Simulation summary

## Mg9V10O24 (space group P-1)
r2SCAN+U with independent particles and r2SCAN+U's gap, where absorption reaches 1 per μm results
remark: 0.78 eV above the gap
photon energy at α = 1 × 10⁴ cm⁻¹: 1.50 eV

## triclinic Cu₃MgV₄O₁₄ (space group P1, no. 1)
r2SCAN+U with independent particles and r2SCAN+U's gap, where absorption reaches 1 per μm results
remark: by direct transitions alone, 0.26 eV above the indirect gap
photon energy at α = 1 × 10⁴ cm⁻¹: 2.30 eV

## monoclinic MoOBr₃ (molybdenum(V) oxybromide) (space group P2₁/c, no. 14)
r2SCAN+U+rVV10 with independent particles and r2SCAN+U+rVV10's gap, where absorption reaches 1 per μm results
remark: 0.44 eV above the gap
photon energy at α = 1 × 10⁴ cm⁻¹: 1.60 eV

## cubic Sr₂AuSb (space group Fm3̄m, no. 225)
an independent-particle absorption spectrum (r2SCAN+rVV10, shifted to G0W0's gap) results
remark: by direct transitions alone, 0.13 eV above the indirect gap
photon energy at α = 1 × 10⁴ cm⁻¹: 1.18 eV

## orthorhombic Cs₂LiNbSe₄ (space group Fddd, no. 70)
r2SCAN+rVV10 with independent particles and HSE06's gap, where absorption reaches 1 per μm results
photon energy at α = 1 × 10⁴ cm⁻¹: 2.94 eV

## monoclinic Cu₂Ga₂Te₃S (space group C2, no. 5), gap: own, wavelength: 589, thickness: 500
r2SCAN with independent particles and HSEsol's gap, where absorption reaches 1 per μm results
photon energy at α = 1 × 10⁴ cm⁻¹: 1.62 eV

## Ca3Cr2O7 (space group Cmc21)
r2SCAN+U with independent particles and r2SCAN+U's gap, where absorption reaches 1 per μm results
photon energy at α = 1 × 10⁴ cm⁻¹: 1.01 eV

## tetragonal CaSn₄Te₅ (space group I4/mmm, no. 139)
r2SCAN+rVV10 with independent particles and HSE06's gap, where absorption reaches 1 per μm results
photon energy at α = 1 × 10⁴ cm⁻¹: 0.62 eV

## Mg2AuTaO6 (space group P21/m), gap: HSE06, wavelength: 589, thickness: 500
r2SCAN with independent particles and HSE06's gap, where absorption reaches 1 per μm results
remark: by direct transitions alone, 0.43 eV above the indirect gap
photon energy at α = 1 × 10⁴ cm⁻¹: 2.98 eV

## triclinic Ca₃Ru₂O₉ (space group P1̄, no. 2)
r2SCAN with independent particles and HSE06's gap, where absorption reaches 1 per μm results
remark: by direct transitions alone, 0.11 eV above the indirect gap
photon energy at α = 1 × 10⁴ cm⁻¹: 1.83 eV

## tetragonal AgIn₅Se₈ (space group P4̄2m, no. 111)
r2SCAN with independent particles and HSE06's gap, where absorption reaches 1 per μm results
remark: by direct transitions alone, 0.13 eV above the indirect gap
photon energy at α = 1 × 10⁴ cm⁻¹: 1.31 eV

## wurtzstannite CZGS
r2SCAN+rVV10 with independent particles and HSE06's gap, where absorption reaches 1 per μm results
photon energy at α = 1 × 10⁴ cm⁻¹: 1.99 eV

## CdBeTe2 (space group P-4m2)
r2SCAN+rVV10 with independent particles and HSE06's gap, where absorption reaches 1 per μm results
remark: by direct transitions alone, 0.20 eV above the indirect gap
photon energy at α = 1 × 10⁴ cm⁻¹: 2.55 eV

## chalcopyrite BeSnAs₂, gap: own, wavelength: 2000, thickness: 500
r2SCAN with independent particles and r2SCANh's gap, where absorption reaches 1 per μm results
remark: by direct transitions alone, 0.46 eV above the indirect gap
photon energy at α = 1 × 10⁴ cm⁻¹: 1.91 eV

## monoclinic Cu₂SiSe₃ (space group Cc, no. 9)
r2SCAN with independent particles and HSE06's gap, where absorption reaches 1 per μm results
photon energy at α = 1 × 10⁴ cm⁻¹: 1.48 eV

## orthorhombic La₂Zn₂O₅ (space group Pnma, no. 62), gap: HSE06, wavelength: 589, thickness: 500
r2SCAN with independent particles and HSE06's gap, where absorption reaches 1 per μm results
remark: 1.59 eV above the gap
photon energy at α = 1 × 10⁴ cm⁻¹: 4.99 eV

## orthorhombic InGa₂AlO₆ (space group Pna2₁, no. 33)
r2SCAN with independent particles and HSE06's gap, where absorption reaches 1 per μm results
photon energy at α = 1 × 10⁴ cm⁻¹: 4.34 eV

## stannite-type CuZn₂InSe₄
r2SCAN+rVV10 with independent particles and HSE06's gap, where absorption reaches 1 per μm results
photon energy at α = 1 × 10⁴ cm⁻¹: 1.51 eV

## K2HgGeTe4 (space group I-42m)
r2SCAN with independent particles and HSE06's gap, where absorption reaches 1 per μm results
remark: by direct transitions alone, 0.44 eV above the indirect gap
photon energy at α = 1 × 10⁴ cm⁻¹: 1.56 eV

## trigonal MnPdTeO₆ (space group P3̄1c, no. 163), gap: HSE06, wavelength: 589, thickness: 200
r2SCAN+U with independent particles and HSE06's gap, where absorption reaches 1 per μm results
remark: by direct transitions alone, 0.03 eV above the indirect gap
photon energy at α = 1 × 10⁴ cm⁻¹: 2.49 eV

## orthorhombic Fe₂TiO₅ (ferric titanate) (space group Cmcm, no. 63)
r2SCAN+U with independent particles and r2SCAN+U's gap, where absorption reaches 1 per μm results
photon energy at α = 1 × 10⁴ cm⁻¹: 2.71 eV

## tetragonal Cu₂MgSiTe₄ (space group I4̄2m, no. 121)
r2SCAN with independent particles and HSE06's gap, where absorption reaches 1 per μm results
remark: by direct transitions alone, 0.12 eV above the indirect gap
photon energy at α = 1 × 10⁴ cm⁻¹: 1.68 eV

## InS (space group P3m1)
r2SCAN with independent particles and HSE06's gap, where absorption reaches 1 per μm results
remark: by direct transitions alone, 1.18 eV above the indirect gap
photon energy at α = 1 × 10⁴ cm⁻¹: 2.16 eV

## orthorhombic RbLiBeTe₂ (space group Cmme, no. 67), gap: HSE06, wavelength: 589, thickness: 500
r2SCAN+rVV10 with independent particles and HSE06's gap, where absorption reaches 1 per μm results
remark: by direct transitions alone, 0.62 eV above the indirect gap
photon energy at α = 1 × 10⁴ cm⁻¹: 3.75 eV